First-principles data

zincblende cadmium(II) selenide (110), 12.9 Å thick film by DFT-PBE => calculated E_gap 1.25 eV; vs experiment: bulk CdSe (zincblende, F-43m): band gap = 1.7 eV (300 K)
NbWMo in Cmcm, (001) surface, 6.8 Å film by DFT-PBE => calculated E_gap 0.00 eV